DFT results

| crystal | symmetry | theory | m_e* [m0] |
|---|---|---|---|
| AgIn2S3I | Cm | DFT (r2SCAN) | 0.21 |
| ordered NaIn0.5Al0.5Se0.5S1.5 | P1 | DFT-PBEsol | 0.28 |